Relaxed structures from a DFT study of interstitial O near the interface of Al2O3 on As-terminated In0.5Ga0.5As(001)

They can include metastable forms and reference structures, such as a clean host or a free molecule. Learned potentials proposed many of the starting structures, and made any amorphous part.

A periodic cell (Al58As56Ga24H4In24O82, charge +1, net moment 1 μB), relaxed in r2SCAN:
248
Lattice="11.849 0 0 0 11.7451 0 -0.5169 -0.4714 31.2563" pbc="T T T"
As 0.909 0.754 0.216
As 7.928 2.085 0.211
As 4.122 4.716 0.177
As 8.137 7.73 0.246
As 10.64 4.867 0.37
H 5.214 5.759 0.361
As 0.654 6.54 0.42
As 9.583 9.722 0.608
As 3.965 9.939 0.635
In 11.787 2.798 1.539
Ga 8.519 0.039 1.714
In 5.733 2.995 1.651
In 5.954 8.637 1.667
Ga 2.602 11.686 1.727
Ga 2.576 5.721 1.826
In 11.666 8.629 1.844
Ga 9.027 5.96 1.865
As 4.134 1.415 3.061
As 10.07 1.432 3.077
As 7.389 4.462 3.091
As 4.114 7.244 3.103
As 7.29 10.237 3.235
As 1.398 4.169 3.268
As 1.402 10.142 3.255
As 10.141 7.333 3.51
Ga 8.687 2.874 4.572
In 11.592 11.671 4.621
In 5.656 -0.042 4.654
Ga 2.85 2.839 4.673
In 5.721 5.792 4.65
Ga 2.809 8.697 4.68
In 11.717 5.687 4.771
Ga 8.661 8.808 4.772
As 1.416 1.384 6.059
As 7.316 1.414 6.067
As 10.017 4.277 6.143
As 7.283 7.284 6.15
As 4.136 10.186 6.141
As 4.186 4.286 6.153
As 1.476 7.207 6.155
As 10.04 10.245 6.17
Ga 2.78 -0.037 7.543
In 11.612 8.646 7.542
Ga 8.657 -0.038 7.594
In 11.667 2.824 7.589
Ga 2.799 5.732 7.628
Ga 8.665 5.788 7.606
In 5.766 2.818 7.655
In 5.725 8.742 7.673
As 1.091 10.486 8.835
As 9.953 1.477 9.037
As 4.164 1.316 9.099
As 1.424 4.275 9.068
As 7.294 4.363 9.105
As 4.129 7.214 9.083
As 10.062 7.213 9.09
As 7.361 10.209 9.086
O 1.759 9.745 10.287
Ga 2.795 2.806 10.543
Ga 8.661 2.905 10.547
In 5.772 -0.137 10.629
In 11.497 0.06 10.556
In 11.652 5.707 10.567
In 5.684 5.778 10.615
Ga 8.713 8.725 10.567
Ga 2.935 8.458 10.825
As 1.416 1.356 11.985
As 7.39 1.404 12.033
As 7.344 7.226 12.024
As 10.117 10.164 12.033
As 4.151 4.217 12.077
As 10.099 4.207 12.063
As 1.411 7.036 12.127
As 4.326 10.016 12.114
Ga 2.826 11.542 13.303
Ga 8.694 5.712 13.427
Ga 8.794 -0.038 13.491
In -0.133 8.646 13.499
In -0.13 2.765 13.61
In 5.82 2.822 13.583
Ga 2.701 5.563 13.583
In 5.863 8.608 13.709
As 4.146 1.23 14.793
As 1.46 10.232 14.83
As 10.006 7.154 14.879
As 4.05 7.07 14.961
As 7.489 10.272 14.953
As 7.344 4.411 15.066
As 10.157 1.322 15.15
As 1.399 4.182 15.21
Ga 2.883 8.825 16.279
In 5.642 -0.215 16.371
Ga 2.798 2.463 16.448
Ga 8.845 8.77 16.367
Ga 8.722 2.916 16.466
In 11.54 5.775 16.494
In 5.551 5.689 16.619
In -0.065 11.488 16.631
As 0.8 7.945 17.515
As 6.615 7.958 17.517
H 8.432 0.313 17.73
As 2.149 0.528 17.815
As 7.331 1.355 17.756
As 4.57 3.471 17.791
As 4.693 9.587 17.867
As 10.7 9.441 17.975
As 9.984 4.496 18.235
H 1.146 7.649 18.962
Al 2.993 3.949 19.438
O 9.594 -0.267 19.73
O 1.391 4.655 19.745
O 6.866 5.882 19.824
Al -0.177 3.727 19.85
Al 6.911 7.831 19.912
O -0.007 1.938 19.954
Al 8.623 5.694 19.959
Al 1.571 1.037 20.092
Al 7.461 1.733 20.179
O 6.928 9.601 20.196
O 4.508 0.354 20.307
O 8.766 7.468 20.394
Al 10.395 1.027 20.483
O 9.132 2.315 20.507
Al 8.319 10.655 20.514
O 3.805 5.158 20.558
Al 5.609 10.813 20.605
Al 4.5 1.975 20.722
O 2.725 2.498 20.672
O 6.104 2.797 20.693
O 7.115 0.158 20.938
Al 5.462 5.736 20.874
Al 2.112 5.836 21.037
O 5.442 7.502 21.088
O 1.144 -0.131 21.3
O 2.616 7.51 21.416
O 11.138 3.845 21.578
O 8.735 4.941 21.588
O 0.369 6.381 21.602
Al 9.844 8.23 21.646
O -0.311 8.881 21.853
O 9.123 9.853 21.873
Al 9.329 3.306 21.998
Al 4.129 8.306 22.007
O 4.712 10.025 21.999
O 10.491 0.715 22.265
Al 6.175 3.317 22.446
O 6.233 5.118 22.404
Al 1.066 7.833 22.41
Al 0.651 10.385 22.375
O 4.416 2.642 22.481
O 1.972 4.746 22.49
O 7.789 2.535 22.631
Al 0.172 4.971 22.617
Al 2.699 3.169 22.681
Al 7.921 5.886 22.9
O 9.285 7.146 22.975
O 1.918 9.375 23.057
Al 9.737 10.839 23.203
Al 11.405 1.822 23.319
O 1.234 2.397 23.286
Al 4.78 10.96 23.56
O 5.883 0.723 23.739
O 10.091 2.974 23.658
O 4.092 7.705 23.716
O 11.407 10.722 23.82
O 8.464 0 23.993
Al 7.467 1.457 23.991
O 3.522 0.495 24.101
O 1.224 7.265 24.113
O 7.088 7.045 24.217
O 6.11 3.132 24.302
O 11.431 5.146 24.305
O 6.12 9.979 24.35
Al 4.624 1.926 24.402
O 8.308 4.839 24.364
O 9.052 9.42 24.527
O 3.215 3.28 24.59
Al 8.806 7.7 24.606
Al 2.572 8.539 24.574
Al 5.394 7.174 24.768
O 3.754 9.95 24.85
Al 9.946 4.271 24.874
Al 7.702 10.426 24.936
O -0.045 1.399 25.012
Al 6.674 4.616 25.079
Al 1.524 2.388 25.176
O 5.114 5.468 25.251
Al 0.823 6.009 25.328
Al -0.132 -0.293 25.392
Al 3.007 -0.311 25.656
O 7.9 1.645 25.784
Al 3.606 4.594 25.775
O 2.495 5.891 25.939
O 9.565 6.943 25.944
Al 5.307 9.836 25.972
O 1.345 10.726 25.95
O 4.93 1.944 26.239
O 0.986 3.707 26.2
O 2.44 1.293 26.261
O 5.326 8.077 26.306
O 2.23 8.422 26.349
O 9.858 3.437 26.426
O 10.313 0.012 26.473
Al 9.529 1.645 26.571
O 7.091 10.259 26.578
Al 6.55 2.309 26.721
O 6.815 4.072 26.728
O 0.3 6.655 26.925
O 4.399 11.093 26.873
Al 10.592 7.522 27.208
O 11.144 9.217 27.261
O 3.512 3.833 27.424
Al 1.13 9.536 27.351
Al 3.499 2.016 27.501
Al 2.158 6.949 27.47
Al 1.102 3.642 27.945
Al 5.215 7.594 28.03
Al 10.606 10.792 27.973
Al 7.664 10.014 28.24
O 9.374 1.915 28.349
Al 9.689 3.691 28.266
Al 6.754 4.811 28.324
O 3.84 6.51 28.254
O 6.886 1.999 28.392
O 6.59 6.548 28.408
O 8.358 8.457 28.369
O 0.44 11.098 28.391
O 1.834 2.114 28.59
O 11.349 4.096 28.647
Al 4.74 11.213 28.63
O 8.46 4.887 28.741
O 1.694 5.268 28.678
O 1.759 8.407 28.699
O 9.033 11.099 28.705
O 10.314 6.749 28.801
O 4.692 9.121 28.783
O 4.431 1.32 28.887
Al 3.622 4.862 28.946
Al 8.423 6.838 29.044
O 6.526 11.162 29.007
Al 7.999 0.802 29.174
O 5.418 4.073 29.198
O 2.951 11.013 29.16
Al 1.534 0.451 29.325
Al -0.085 5.74 29.261
Al 3.056 9.254 29.549
Al 5.664 2.33 29.665
H 9.477 9.434 30.43

A periodic cell (Al58As56Ga24H4In24O82), relaxed in r2SCAN:
248
Lattice="11.849 0 0 0 11.7451 0 -0.5169 -0.4714 31.2563" pbc="T T T"
As 0.939 0.762 0.215
As 7.962 2.098 0.223
As 4.147 4.742 0.189
As 8.141 7.757 0.24
As 10.666 4.855 0.393
H 5.252 5.772 0.368
As 0.682 6.53 0.484
As 3.489 9.382 0.63
As 9.644 9.713 0.587
In 5.815 8.744 1.543
In -0.023 2.783 1.563
Ga 2.668 11.501 1.589
Ga 8.584 0.028 1.691
In 5.738 2.986 1.66
Ga 2.639 5.753 1.886
Ga 9.024 5.959 1.852
In 11.697 8.629 1.889
As 4.128 1.351 2.981
As 10.111 1.403 3.103
As 7.405 4.441 3.108
As 7.344 10.18 3.143
As 4.199 7.218 3.171
As 1.436 4.16 3.283
As 1.411 10.159 3.286
As 10.149 7.296 3.519
In 5.782 -0.018 4.509
Ga 8.722 2.858 4.569
Ga 2.863 2.769 4.651
In 5.725 5.744 4.685
Ga 2.845 8.699 4.662
In 11.602 11.621 4.666
In 11.758 5.685 4.792
Ga 8.658 8.751 4.778
As 4.282 10.225 5.978
As 1.422 1.35 6.087
As 7.352 1.396 6.07
As 4.171 4.235 6.161
As 10.042 4.257 6.156
As 1.481 7.249 6.18
As 7.267 7.245 6.188
As 10.043 10.188 6.211
Ga 2.979 -0.01 7.406
Ga 8.662 -0.085 7.604
In 5.772 2.795 7.632
In 11.678 2.796 7.602
Ga 2.792 5.73 7.613
Ga 8.624 5.718 7.605
In 11.536 8.541 7.625
In 5.663 8.747 7.645
O 2.428 10.251 8.305
As 10.053 1.343 9.064
As 4.157 1.359 9.098
As 1.4 4.289 9.075
As 7.304 4.276 9.117
As 9.948 7.128 9.125
As 4.095 7.208 9.098
As 7.317 10.183 9.088
As 1.14 9.774 9.411
Ga 2.773 2.827 10.531
Ga 8.686 2.791 10.533
In 11.605 -0.082 10.612
In 5.672 5.739 10.575
In 11.576 5.66 10.568
Ga 8.645 8.693 10.573
In 5.697 11.582 10.589
Ga 2.692 8.426 10.748
As 1.394 1.394 12.007
As 7.333 1.355 12.019
As 7.272 7.209 12.03
As 4.134 10.01 12.003
As 4.119 4.225 12.079
As 10.035 4.164 12.075
As 10.05 10.134 12.06
As 1.295 7.007 12.161
Ga 2.769 -0.184 13.318
Ga 8.626 5.686 13.419
Ga 8.725 -0.056 13.495
In -0.187 2.763 13.627
In 5.782 2.803 13.561
Ga 2.655 5.556 13.585
In 5.714 8.621 13.618
In 11.618 8.626 13.551
As 4.119 1.218 14.801
As 1.398 10.228 14.832
As 9.928 7.109 14.901
As 7.386 10.242 14.91
As 3.979 7.077 14.962
As 7.292 4.388 15.068
As 10.102 1.303 15.155
As 1.36 4.171 15.22
Ga 2.822 8.832 16.287
Ga 8.749 8.752 16.338
In 5.602 -0.23 16.384
Ga 2.766 2.453 16.454
Ga 8.678 2.899 16.469
In 11.501 5.763 16.503
In 5.502 5.69 16.599
In -0.117 11.484 16.639
As 0.728 7.952 17.518
As 6.554 7.953 17.521
H 8.406 0.296 17.739
As 2.108 0.517 17.815
As 7.303 1.337 17.774
As 4.549 3.471 17.78
As 10.612 9.436 17.946
As 4.636 9.58 17.877
As 9.963 4.491 18.25
H 1.055 7.659 18.969
Al 2.994 3.963 19.44
O 9.608 -0.235 19.738
O 1.394 4.677 19.743
O 6.868 5.9 19.825
Al -0.177 3.756 19.858
Al 6.911 7.854 19.909
O -0.004 1.97 19.962
Al 8.622 5.713 19.969
Al 1.57 1.063 20.092
Al 7.468 1.75 20.197
O 6.937 9.63 20.177
O 4.531 0.377 20.303
O 8.764 7.489 20.397
Al 10.403 1.058 20.499
O 9.136 2.341 20.52
O 3.812 5.179 20.55
Al 8.334 10.676 20.513
Al 5.63 10.841 20.624
Al 4.503 1.996 20.73
O 2.732 2.51 20.655
O 6.11 2.815 20.699
Al 5.467 5.76 20.877
O 7.134 0.175 20.962
Al 2.122 5.858 21.033
O 5.45 7.528 21.086
O 1.141 -0.103 21.3
O 2.629 7.534 21.401
O 11.142 3.878 21.585
O 8.737 4.966 21.599
O 0.38 6.405 21.592
Al 9.848 8.251 21.649
O -0.305 8.906 21.843
O 9.13 9.876 21.875
Al 9.336 3.334 22.013
Al 4.138 8.335 22.004
O 4.731 10.052 22.007
O 10.499 0.746 22.278
O 6.236 5.143 22.404
Al 1.079 7.864 22.388
Al 0.653 10.412 22.377
O 4.417 2.673 22.48
Al 6.18 3.341 22.454
O 1.984 4.774 22.489
O 7.796 2.561 22.64
Al 0.183 5.001 22.622
Al 2.711 3.205 22.721
Al 7.924 5.912 22.912
O 9.294 7.17 22.98
O 1.936 9.406 23.033
Al 9.738 10.855 23.215
Al 11.412 1.852 23.334
O 1.238 2.432 23.298
Al 4.794 10.989 23.572
O 5.891 0.755 23.74
O 10.101 3.008 23.671
O 4.104 7.729 23.708
O 11.411 10.737 23.822
O 8.473 0.028 24.004
Al 7.475 1.486 24.006
O 3.533 0.526 24.105
O 1.237 7.301 24.085
O 7.096 7.076 24.214
O 6.114 3.161 24.303
O 11.444 5.179 24.308
Al 4.636 1.952 24.422
O 8.313 4.866 24.374
O 6.137 10.014 24.359
O 9.061 9.445 24.523
O 3.225 3.307 24.6
Al 8.817 7.723 24.615
Al 2.586 8.572 24.558
Al 5.4 7.196 24.771
O 3.77 9.978 24.842
Al 9.958 4.307 24.893
O -0.032 1.41 25.014
Al 7.717 10.453 24.953
Al 6.681 4.634 25.096
Al 1.529 2.402 25.198
O 5.122 5.49 25.255
Al 0.827 6.074 25.315
Al -0.128 -0.279 25.399
Al 3.023 -0.287 25.662
O 7.903 1.672 25.797
Al 3.61 4.622 25.792
O 2.49 5.911 25.929
O 9.579 6.965 25.947
O 1.361 10.748 25.931
Al 5.322 9.857 25.982
O 4.943 1.978 26.249
O 0.986 3.707 26.221
O 2.46 1.314 26.271
O 5.334 8.098 26.304
O 2.244 8.444 26.316
O 9.865 3.463 26.439
O 10.317 0.038 26.476
Al 9.534 1.671 26.589
O 7.111 10.265 26.589
O 6.825 4.097 26.742
Al 6.559 2.333 26.751
O 0.308 6.707 26.895
O 4.42 11.123 26.867
Al 10.599 7.547 27.229
O 11.154 9.248 27.254
Al 1.146 9.559 27.337
O 3.517 3.862 27.437
Al 3.505 2.042 27.525
Al 2.155 6.985 27.467
Al 1.111 3.667 27.963
Al 5.217 7.624 28.037
Al 10.627 10.819 27.984
O 3.845 6.533 28.238
Al 9.701 3.711 28.292
Al 6.766 4.851 28.336
Al 7.692 10.022 28.253
O 9.387 1.935 28.361
O 6.905 2.021 28.414
O 6.599 6.585 28.412
O 8.41 8.468 28.352
O 0.466 11.131 28.368
O 1.856 2.139 28.602
Al 4.755 11.225 28.634
O 11.361 4.11 28.671
O 1.692 5.3 28.688
O 1.779 8.446 28.656
O 9.052 11.117 28.714
O 8.473 4.915 28.75
O 10.35 6.761 28.822
O 4.71 9.164 28.768
O 4.458 1.344 28.891
Al 3.627 4.897 28.962
O 6.549 11.176 29.008
Al 8.45 6.864 29.083
Al 8.009 0.812 29.197
O 5.432 4.1 29.201
O 2.977 11.043 29.165
Al 1.555 0.467 29.335
Al -0.078 5.739 29.339
Al 3.066 9.281 29.574
Al 5.678 2.359 29.687
H 9.609 9.378 30.422

A periodic cell (Al58As56Ga24H4In24O82, charge -2), relaxed in r2SCAN:
248
Lattice="11.849 0 0 0 11.7451 0 -0.5169 -0.4714 31.2563" pbc="T T T"
As 3.943 4.656 0.018
As 1.02 0.589 0.261
As 8.216 7.606 0.293
As 8.81 1.642 0.406
As 10.668 4.685 0.386
H 5.238 5.356 0.372
As 0.653 6.381 0.477
As 3.598 9.304 0.588
As 9.762 9.504 0.671
In 6.377 2.518 1.159
In 11.709 2.543 1.544
In 5.915 8.625 1.53
Ga 2.849 11.43 1.596
Ga 2.652 5.611 1.806
Ga 9.092 5.771 1.893
In 0.002 8.49 1.888
Ga 8.877 11.518 1.884
As 4.419 1.258 2.81
As 7.496 4.166 3.003
As 4.274 7.071 3.118
As 1.476 3.97 3.207
As 7.394 10.032 3.244
As 1.556 10.04 3.292
As 10.295 1.2 3.373
As 10.267 7.159 3.502
Ga 3.031 2.568 4.441
In 5.854 5.546 4.534
Ga 8.816 2.724 4.606
Ga 2.943 8.524 4.645
In 5.759 11.584 4.567
In 0.011 5.514 4.746
Ga 8.778 8.603 4.764
In -0.032 11.443 4.824
As 4.324 3.98 5.989
As 1.639 1.242 6.116
As 7.432 1.227 6.081
As 7.387 7.064 6.11
As 4.227 10.092 6.127
As 10.145 4.152 6.176
As 1.59 7.069 6.158
As 10.163 10.009 6.254
Ga 2.955 5.436 7.383
In 5.87 8.647 7.536
In -0.031 2.688 7.562
In 5.879 2.653 7.609
Ga 8.798 5.67 7.593
Ga 2.903 11.546 7.639
Ga 8.788 11.546 7.591
In -0.033 8.519 7.663
As 4.467 6.78 8.759
As 10.156 1.27 9.049
As 1.528 4.214 9.038
As 4.247 1.266 9.141
As 7.468 4.163 9.073
As 10.123 7.128 9.123
As 1.461 10.137 9.115
As 7.413 10.104 9.092
O 3.122 7.309 9.767
Ga 8.834 2.739 10.515
Ga 2.848 2.769 10.533
In -0.097 5.656 10.537
In -0.146 -0.159 10.555
In 5.877 5.577 10.572
Ga 8.769 8.654 10.566
In 5.842 11.554 10.607
Ga 2.61 8.733 10.772
As 1.429 1.366 12.008
As 7.416 1.386 12.032
As 10.143 4.182 12.049
As 7.348 7.191 12.018
As 4.141 4.259 12.066
As 4.233 10.057 12.053
As 10.105 10.157 12.068
As 1.272 7.168 12.163
Ga 2.823 -0.153 13.34
Ga 8.699 5.678 13.405
Ga 8.786 -0.031 13.498
In 5.805 2.832 13.538
Ga 2.681 5.681 13.518
In -0.136 2.766 13.619
In 5.785 8.598 13.617
In 11.586 8.654 13.622
As 4.153 1.261 14.818
As 1.432 10.252 14.842
As 7.434 10.257 14.906
As 4.022 7.109 14.971
As 9.922 7.117 14.951
As 7.328 4.404 15.055
As 10.141 1.335 15.176
As 1.4 4.237 15.174
Ga 2.852 8.863 16.29
In 5.64 -0.208 16.366
Ga 2.788 2.521 16.441
Ga 8.766 8.779 16.372
Ga 8.7 2.929 16.475
In 11.53 5.778 16.513
In -0.08 -0.232 16.643
In 5.542 5.712 16.595
As 0.757 7.973 17.529
As 6.565 7.99 17.536
H 8.411 0.341 17.767
As 2.117 0.589 17.822
As 7.305 1.379 17.776
As 4.551 3.526 17.796
As 4.654 9.626 17.881
As 10.649 9.468 17.963
As 9.942 4.548 18.265
H 1.086 7.684 18.981
Al 2.967 4.006 19.437
O 9.58 -0.197 19.749
O 1.364 4.719 19.736
O 6.845 5.944 19.841
Al -0.209 3.801 19.864
Al 6.885 7.898 19.925
O -0.044 2.015 19.958
Al 8.599 5.762 19.999
Al 1.534 1.115 20.093
Al 7.428 1.796 20.201
O 6.909 9.673 20.194
O 4.499 0.424 20.318
O 8.735 7.542 20.414
Al 10.365 1.105 20.508
O 9.091 2.387 20.533
O 3.777 5.232 20.544
Al 8.3 10.727 20.528
O 2.699 2.555 20.631
Al 5.595 10.885 20.631
Al 4.463 2.044 20.745
O 6.076 2.857 20.709
Al 5.433 5.804 20.881
O 7.097 0.222 20.962
Al 2.086 5.911 21.02
O 5.412 7.574 21.082
O 1.086 -0.051 21.297
O 2.593 7.591 21.381
O 11.101 3.923 21.585
O 8.699 5.018 21.632
O 0.34 6.457 21.562
Al 9.8 8.31 21.675
O -0.353 8.959 21.832
O 9.084 9.938 21.899
Al 9.284 3.374 22.033
Al 4.101 8.382 22.005
O 4.695 10.099 22.012
O 10.455 0.805 22.284
O 6.188 5.188 22.404
Al 1.038 7.922 22.36
Al 0.589 10.469 22.383
O 4.37 2.744 22.473
Al 6.136 3.387 22.467
O 1.944 4.845 22.484
Al 0.136 5.064 22.609
O 7.751 2.607 22.672
Al 2.683 3.286 22.753
Al 7.868 5.959 22.95
O 9.246 7.23 23
O 1.886 9.463 23.016
Al 11.374 1.916 23.326
O 1.196 2.515 23.28
Al 9.663 10.92 23.256
Al 4.745 11.047 23.581
O 10.057 3.061 23.678
O 4.057 7.764 23.7
O 5.831 0.816 23.756
O 11.347 10.78 23.829
O 1.189 7.349 24.043
O 8.421 0.13 24.052
O 3.484 0.589 24.107
Al 7.389 1.576 24.082
O 7.037 7.155 24.179
O 6.072 3.194 24.309
O 11.368 5.249 24.28
O 8.249 4.913 24.415
O 6.088 10.094 24.371
Al 4.59 2.005 24.477
Al 2.531 8.621 24.548
O 8.986 9.533 24.527
O 3.189 3.373 24.603
Al 8.735 7.809 24.619
Al 5.351 7.218 24.765
O 3.712 10.029 24.826
Al 9.911 4.346 24.91
O -0.048 1.449 24.979
Al 7.653 10.546 24.995
Al 1.47 2.465 25.183
Al 6.644 4.613 25.177
O 5.102 5.514 25.288
Al 0.773 6.126 25.276
Al -0.184 -0.219 25.405
Al 2.965 -0.23 25.658
Al 3.551 4.686 25.815
O 7.757 1.676 25.914
O 2.438 5.983 25.875
O 1.308 10.812 25.925
O 9.465 7.059 25.966
Al 5.261 9.9 25.988
O 2.404 1.382 26.245
O 0.899 3.788 26.165
O 4.884 2.084 26.302
O 5.285 8.139 26.272
O 2.174 8.512 26.297
O 9.787 3.489 26.442
O 10.259 0.119 26.465
Al 9.416 1.713 26.639
O 7.036 10.293 26.613
O 6.797 4.089 26.814
O 0.23 6.798 26.808
O 4.37 11.196 26.84
Al 6.468 2.339 26.982
Al 10.541 7.61 27.213
O 11.085 9.316 27.229
Al 1.082 9.63 27.337
O 3.331 3.936 27.446
Al 2.068 7.049 27.443
Al 3.382 2.12 27.537
Al 1.068 3.76 27.916
Al 5.168 7.674 28.009
Al 10.55 10.877 27.974
O 3.769 6.622 28.162
Al 9.638 3.757 28.337
Al 7.608 10.083 28.289
O 0.391 11.196 28.346
O 9.274 2.001 28.381
Al 6.703 4.908 28.379
O 6.547 6.646 28.4
O 8.325 8.533 28.426
O 1.728 2.184 28.571
O 11.309 4.173 28.632
O 1.578 5.452 28.601
O 1.709 8.51 28.64
Al 4.68 11.308 28.62
O 6.781 2.129 28.694
O 4.667 9.227 28.703
O 8.974 11.17 28.666
O 8.421 4.981 28.767
O 10.311 6.825 28.806
O 4.335 1.405 28.852
Al 3.525 5.04 28.983
O 6.464 11.256 29.024
O 5.28 4.237 29.122
Al 8.404 6.912 29.105
O 2.91 11.068 29.13
Al 1.489 0.502 29.346
Al 7.946 0.846 29.325
Al -0.137 5.789 29.344
Al 3.034 9.309 29.549
Al 5.343 2.539 29.831
H 9.585 9.364 30.499

A periodic cell (Al58As56Ga24H4In24O82, charge -2), relaxed in r2SCAN:
248
Lattice="11.849 0 0 0 11.7451 0 -0.5169 -0.4714 31.2563" pbc="T T T"
As 3.946 4.689 0.029
As 1.027 0.64 0.273
As 8.231 7.636 0.29
As 8.8 1.706 0.405
As 10.677 4.725 0.408
H 5.241 5.394 0.371
As 0.652 6.432 0.487
As 3.625 9.393 0.611
As 9.791 9.534 0.631
In 6.363 2.578 1.171
In 5.934 8.669 1.529
In 11.736 2.596 1.568
Ga 2.865 11.52 1.617
Ga 2.657 5.677 1.803
Ga 8.934 11.563 1.838
Ga 9.094 5.811 1.913
In -0.013 8.528 1.918
As 4.418 1.383 2.843
As 7.487 4.213 3.026
As 4.277 7.12 3.115
As 1.491 4.046 3.217
As 7.469 10.072 3.189
As 1.565 10.091 3.282
As 10.307 1.24 3.375
As 10.255 7.195 3.536
Ga 3.043 2.717 4.516
In 5.875 11.671 4.461
Ga 8.829 2.769 4.613
In 5.837 5.599 4.561
Ga 2.976 8.612 4.639
In 0.025 5.567 4.771
Ga 8.755 8.64 4.792
In -0.013 11.48 4.824
As 4.401 10.156 5.972
As 1.642 1.319 6.09
As 7.433 1.299 6.094
As 4.274 4.174 6.129
As 10.142 4.195 6.19
As 7.346 7.108 6.153
As 1.577 7.164 6.166
As 10.144 10.07 6.255
Ga 3.117 -0.078 7.416
In -0.045 2.711 7.563
In 5.846 2.719 7.611
Ga 8.714 5.646 7.608
Ga 2.891 5.658 7.586
In 11.627 8.417 7.632
In 5.776 8.646 7.598
Ga 8.758 11.578 7.606
O 2.481 10.191 8.281
As 4.254 1.298 9.136
As 10.15 1.286 9.057
As 1.492 4.219 9.073
As 7.375 4.205 9.118
As 4.18 7.152 9.092
As 7.398 10.099 9.088
As 10.02 7.053 9.162
As 1.217 9.703 9.405
Ga 8.767 2.734 10.52
Ga 2.849 2.768 10.537
In -0.168 -0.148 10.601
In 11.661 5.579 10.564
In 5.745 5.676 10.562
Ga 8.722 8.635 10.579
In 5.794 11.513 10.589
Ga 2.778 8.374 10.738
As 1.448 1.345 12.016
As 7.408 1.308 12.027
As 7.329 7.159 12.037
As 4.2 9.97 12.015
As 10.095 4.113 12.087
As 4.177 4.186 12.092
As 10.111 10.097 12.074
As 1.361 6.96 12.156
Ga 2.824 11.521 13.322
Ga 8.68 5.643 13.42
Ga 8.791 -0.09 13.506
In -0.17 8.579 13.538
In -0.138 2.712 13.634
In 5.838 2.758 13.552
Ga 2.708 5.516 13.591
In 5.771 8.575 13.619
As 4.158 1.194 14.812
As 1.436 10.196 14.833
As 9.973 7.083 14.901
As 7.435 10.213 14.916
As 4.02 7.048 14.972
As 7.326 4.36 15.072
As 10.137 1.283 15.186
As 1.393 4.139 15.234
Ga 8.794 8.726 16.344
Ga 2.858 8.807 16.282
In 5.645 11.489 16.378
Ga 2.795 2.421 16.467
Ga 8.702 2.888 16.487
In 11.53 5.739 16.512
In 5.542 5.669 16.609
In -0.081 11.454 16.641
As 0.761 7.931 17.529
As 6.582 7.948 17.529
H 8.411 0.304 17.782
As 2.118 0.498 17.841
As 7.304 1.341 17.789
As 4.545 3.476 17.811
As 4.652 9.569 17.872
As 10.646 9.414 17.959
As 9.936 4.531 18.27
H 1.089 7.638 18.98
Al 2.964 3.999 19.439
O 1.363 4.715 19.736
O 9.599 -0.21 19.753
O 6.845 5.939 19.846
Al -0.208 3.794 19.866
Al 6.888 7.895 19.922
O -0.038 2.007 19.952
Al 8.598 5.757 20.001
Al 1.535 1.099 20.095
Al 7.436 1.786 20.211
O 6.915 9.673 20.187
O 4.526 0.422 20.313
O 8.736 7.537 20.418
Al 10.375 1.097 20.512
O 9.099 2.378 20.536
O 3.778 5.231 20.535
Al 8.314 10.718 20.528
O 2.697 2.54 20.618
Al 4.47 2.048 20.721
O 6.089 2.853 20.708
Al 5.616 10.888 20.654
Al 5.432 5.805 20.884
O 7.118 0.214 20.985
Al 2.087 5.911 21.018
O 5.415 7.576 21.085
O 1.084 -0.053 21.311
O 2.597 7.589 21.387
O 11.106 3.916 21.587
O 8.703 5.014 21.633
O 0.344 6.455 21.564
Al 9.806 8.304 21.679
O -0.349 8.955 21.842
O 9.089 9.931 21.904
Al 9.287 3.37 22.034
Al 4.104 8.383 22.01
O 4.7 10.101 22.02
O 10.458 0.804 22.289
O 6.189 5.187 22.406
Al 1.043 7.918 22.369
Al 0.59 10.465 22.395
O 4.371 2.746 22.459
Al 6.136 3.385 22.464
O 1.948 4.84 22.48
Al 0.14 5.06 22.609
O 7.753 2.606 22.673
Al 2.688 3.284 22.759
Al 7.87 5.958 22.949
O 9.249 7.227 23.003
O 1.888 9.46 23.026
Al 11.376 1.916 23.331
O 1.199 2.516 23.288
Al 9.664 10.916 23.262
Al 4.745 11.049 23.59
O 10.058 3.061 23.68
O 4.061 7.768 23.706
O 5.832 0.818 23.763
O 11.348 10.781 23.839
O 8.423 0.129 24.057
O 3.485 0.594 24.113
Al 7.392 1.576 24.084
O 1.196 7.343 24.051
O 7.04 7.156 24.181
O 6.071 3.197 24.308
O 11.372 5.248 24.279
O 8.251 4.914 24.414
O 6.089 10.095 24.378
Al 4.593 2.008 24.484
O 8.986 9.532 24.532
O 3.196 3.379 24.604
Al 8.738 7.808 24.621
Al 2.534 8.62 24.557
Al 5.356 7.225 24.771
O 3.712 10.034 24.835
Al 9.913 4.351 24.908
O -0.05 1.456 24.988
Al 7.654 10.547 25.001
Al 1.469 2.474 25.188
Al 6.645 4.617 25.174
O 5.106 5.52 25.29
Al 0.781 6.114 25.284
Al -0.184 -0.214 25.413
Al 2.966 -0.223 25.665
Al 3.558 4.693 25.818
O 7.761 1.685 25.914
O 2.449 5.993 25.883
O 1.31 10.824 25.938
O 9.469 7.059 25.967
Al 5.263 9.908 25.997
O 2.407 1.393 26.248
O 0.905 3.808 26.163
O 4.886 2.094 26.307
O 5.289 8.146 26.278
O 2.173 8.522 26.306
O 9.794 3.497 26.441
O 10.258 0.122 26.471
Al 9.421 1.72 26.64
O 7.036 10.306 26.62
O 6.801 4.098 26.812
O 0.235 6.801 26.81
O 4.374 11.208 26.844
Al 6.473 2.349 26.981
Al 10.548 7.614 27.21
O 11.088 9.322 27.235
Al 1.084 9.641 27.349
Al 2.07 7.059 27.45
Al 3.383 2.131 27.542
O 3.333 3.947 27.451
Al 1.07 3.776 27.92
Al 5.171 7.685 28.016
Al 10.548 10.881 27.982
O 3.771 6.634 28.171
Al 9.641 3.768 28.329
Al 7.607 10.097 28.297
O 9.277 2.013 28.38
Al 6.706 4.917 28.379
O 6.55 6.654 28.403
O 8.322 8.545 28.425
O 0.386 11.204 28.359
Al 4.681 -0.423 28.625
O 1.727 2.198 28.569
O 11.31 4.184 28.638
O 1.578 5.463 28.609
O 6.783 2.142 28.693
O 1.714 8.521 28.651
O 4.668 9.239 28.707
O 8.974 11.183 28.677
O 8.424 4.989 28.768
O 10.311 6.835 28.804
O 4.336 1.419 28.859
Al 3.53 5.052 28.989
O 6.464 11.271 29.031
O 5.283 4.249 29.122
Al 8.406 6.925 29.103
O 2.905 11.084 29.122
Al 1.486 0.519 29.349
Al 7.95 0.864 29.33
Al -0.14 5.801 29.354
Al 3.036 9.329 29.556
Al 5.35 2.553 29.831
H 9.685 9.316 30.461
